Calculated properties

Crystal, Case, Method, Remark, Quadrupole coupling C_Q of ¹⁷O [MHz]
amorphous oxide with a metal composition of In:Ga:Zn = 2:3:1, "O atom (bonded to 2 In and 2 Zn; 3.74 Å from the defect) at an O vacancy (charge +2; the missing O was bonded to 1 In and 2 Ga; nearest metals Ga at 1.9 Å, In at 2.0 Å, Ga at 2.2 Å, In at 2.9 Å and Ga at 3.6 Å)", HSE06 on r2SCAN geometries, such values missed their lab check; a learned potential made the glass; includes a lasting rearrangement of the glass, -2.01